Crystal & Space group & Case & Method & Remark & Result \\
\hline
Ca5SrSe6 & C2/m & - & PET-OMat-S+D3(BJ) (machine-learned potential) & - & shear modulus (Hill average) 33.83 GPa; Young's modulus (Hill average) 82.50 GPa; Poisson's ratio (Hill average) 0.219; longitudinal speed of sound in a polycrystal 4.832 km/s; transverse speed of sound in a polycrystal 2.897 km/s; elastic Debye temperature 321.5 K \\
Al2TlMn & I4/mmm & - & PET-OMat-S (machine-learned potential) & not the ground state & shear modulus (Hill average) 20.43 GPa; Young's modulus (Hill average) 48.27 GPa; elastic constant C11 67.56 GPa; elastic constant C12 22.30 GPa; elastic constant C13 -7.35 GPa; elastic constant C33 78.14 GPa \\
A15 Nb3Sb & - & P = 8 GPa & PBEsol & - & shear modulus (Hill average) 103.0 GPa; Young's modulus (Hill average) 267.8 GPa; elastic constant C11 394.6 GPa; elastic constant C12 136.0 GPa; elastic constant C44 88.49 GPa; Poisson's ratio (Hill average) 0.299 \\
Mg3Ba3Sb2AsH3 & R3 & - & PET-MAD-S 1.6 (machine-learned potential) & - & shear modulus (Hill average) 23.71 GPa; Young's modulus (Hill average) 57.88 GPa; highest zone-centre vibration of the computed cell 1091 cm⁻¹; energy of mixing from BaMgAsH and BaMgSbH in the P3m1 structure 1.437 meV/atom; Poisson's ratio (Hill average) 0.221; longitudinal speed of sound in a polycrystal 3.837 km/s \\
scandium tantalate & I4_1md & - & PET-OMAD-S (machine-learned potential) & - & shear modulus (Hill average) 84.37 GPa; Young's modulus (Hill average) 221.9 GPa; elastic constant C11 418.1 GPa; elastic constant C12 19.90 GPa; elastic constant C13 132.1 GPa; elastic constant C33 413.1 GPa \\
Ga7P2As4Sb & R3m & - & MACE-MPA-0 (machine-learned potential) & - & shear modulus (Hill average) 33.54 GPa; Young's modulus (Hill average) 85.79 GPa; elastic constant C11 113.7 GPa; elastic constant C12 40.90 GPa; elastic constant C13 36.44 GPa; elastic constant C33 127.6 GPa \\
Cs4H4TeS3 & Cm & - & PBEsol & - & shear modulus (Hill average) 7.46 GPa; Young's modulus (Hill average) 19.18 GPa; Poisson's ratio (Hill average) 0.285; longitudinal speed of sound in a polycrystal 2.550 km/s; transverse speed of sound in a polycrystal 1.397 km/s \\
La2CaGeO & P4/mmm & - & SevenNet-l3i5 (machine-learned potential) & - & shear modulus (Hill average) 24.13 GPa; Young's modulus (Hill average) 63.84 GPa; elastic constant C11 94.04 GPa; elastic constant C12 41.80 GPa; elastic constant C13 40.89 GPa; elastic constant C33 105.9 GPa \\
NbOIBr2 & C2 & - & SevenNet-l3i5+D3(BJ) (machine-learned potential) & - & shear modulus (Hill average) 7.99 GPa; Young's modulus (Hill average) 20.71 GPa; Poisson's ratio (Hill average) 0.296 \\
AlCdCuS3 & Cm & - & PET-MAD-S 1.6 (machine-learned potential) & - & shear modulus (Hill average) 25.10 GPa; Young's modulus (Hill average) 67.50 GPa; Poisson's ratio (Hill average) 0.344; longitudinal speed of sound in a polycrystal 5.112 km/s; transverse speed of sound in a polycrystal 2.490 km/s; elastic Debye temperature 304.6 K \\
In2Pd & I4/mcm & - & PET-OMat-S (machine-learned potential) & - & shear modulus (Hill average) 15.97 GPa; Young's modulus (Hill average) 44.63 GPa; elastic constant C11 91.41 GPa; elastic constant C12 72.15 GPa; elastic constant C13 58.54 GPa; elastic constant C33 93.74 GPa \\
GaZn3Ni3 & R-3m & - & PET-OMat-S (machine-learned potential) & - & shear modulus (Hill average) 37.13 GPa; Young's modulus (Hill average) 101.4 GPa; elastic constant C11 217.4 GPa; elastic constant C12 97.45 GPa; elastic constant C13 67.37 GPa; elastic constant C33 231.6 GPa \\
GaRuSr2O6 & Fm-3m & - & PBEsol & not the ground state & shear modulus (Hill average) 92.09 GPa; Young's modulus (Hill average) 234.8 GPa; elastic constant C11 293.3 GPa; elastic constant C12 113.9 GPa; elastic constant C44 93.73 GPa; largest spin moment on one atom 1.556 μB \\
Cs3FBr2 & P-3m1 & - & PBEsol & - & shear modulus (Hill average) 5.89 GPa; Young's modulus (Hill average) 15.64 GPa; elastic constant C11 19.64 GPa; elastic constant C12 11.54 GPa; elastic constant C13 12.57 GPa \\
Al2CuRu & Cm & - & SevenNet-0 (machine-learned potential) & doubtful: it relaxed to a cell whose proportions differ from the given one's by over 8% & shear modulus (Hill average) 37.67 GPa; Young's modulus (Hill average) 104.2 GPa; Poisson's ratio (Hill average) 0.383; longitudinal speed of sound in a polycrystal 5.449 km/s; transverse speed of sound in a polycrystal 2.374 km/s; elastic Debye temperature 334.6 K \\
SrNi2Si2 & I4/mmm & - & PET-OMat-S (machine-learned potential) & - & shear modulus (Hill average) 49.25 GPa; Young's modulus (Hill average) 123.2 GPa; elastic constant C11 165.6 GPa; elastic constant C12 40.62 GPa; elastic constant C13 57.37 GPa; elastic constant C33 107.2 GPa \\
SnGa2MgO6 & R3 & - & MACE-MPA-0 (machine-learned potential) & - & shear modulus (Hill average) 75.49 GPa; Young's modulus (Hill average) 196.7 GPa; elastic constant C11 297.1 GPa; elastic constant C12 135.8 GPa; elastic constant C13 95.02 GPa; elastic constant C33 262.9 GPa \\
Hg2Cd2Se3Te & Pm & - & Stillinger-Weber (force field) & - & shear modulus (Hill average) 22.31 GPa; Young's modulus (Hill average) 58.21 GPa; Poisson's ratio (Hill average) 0.305; longitudinal speed of sound in a polycrystal 3.361 km/s; transverse speed of sound in a polycrystal 1.782 km/s; elastic Debye temperature 192.4 K \\
GaAlIn2TeSe3 & Cm & - & PET-MAD-S 1.6 (machine-learned potential) & - & shear modulus (Hill average) 12.97 GPa; Young's modulus (Hill average) 32.20 GPa; highest zone-centre vibration of the computed cell 392.3 cm⁻¹; energy of mixing from In2AlGaSe4 and In2AlGaTe4 in the Cm structure 8.761 meV/atom; Poisson's ratio (Hill average) 0.241; longitudinal speed of sound in a polycrystal 2.769 km/s \\
PbSnSi & P3m1 & - & SevenNet-l3i5 (machine-learned potential) & doubtful: it relaxed to a cell whose proportions differ from the given one's by over 8% & shear modulus (Hill average) 10.67 GPa; Young's modulus (Hill average) 29.30 GPa; elastic constant C11 53.02 GPa; elastic constant C12 30.35 GPa; elastic constant C13 30.29 GPa; elastic constant C33 59.58 GPa \\
AlCu2Ta & P4mm & - & MACE-MPA-0 (machine-learned potential) & - & shear modulus (Hill average) 62.14 GPa; Young's modulus (Hill average) 163.9 GPa; elastic constant C11 218.9 GPa; elastic constant C12 119.6 GPa; elastic constant C13 128.8 GPa; elastic constant C33 171.2 GPa \\
Cr4MnCaSe8 & F-43m & - & MACE-MPA-0 (machine-learned potential) & - & shear modulus (Hill average) 16.61 GPa; Young's modulus (Hill average) 45.80 GPa; elastic constant C11 78.47 GPa; elastic constant C12 54.78 GPa; elastic constant C44 20.84 GPa; Poisson's ratio (Hill average) 0.378 \\
Ca2SnTe3 & Immm & - & PBEsol & - & shear modulus (Hill average) 24.24 GPa; Young's modulus (Hill average) 61.08 GPa; Poisson's ratio (Hill average) 0.260; longitudinal speed of sound in a polycrystal 3.821 km/s; transverse speed of sound in a polycrystal 2.176 km/s \\
CdCaNaP & F-43m & - & PBEsol & - & shear modulus (Hill average) 21.59 GPa; Young's modulus (Hill average) 54.97 GPa; elastic constant C11 73.35 GPa; elastic constant C12 23.84 GPa; elastic constant C44 19.71 GPa \\